Simulation summary

In4(P2S6)3 [P21/c]; r²SCAN+rVV10; hole effective mass along b: 0.79 m₀; effective hole mass along a direction tilted 5° from the c axis: 0.90 m₀; hole eff. mass (5° from bc-plane normal): 11 m₀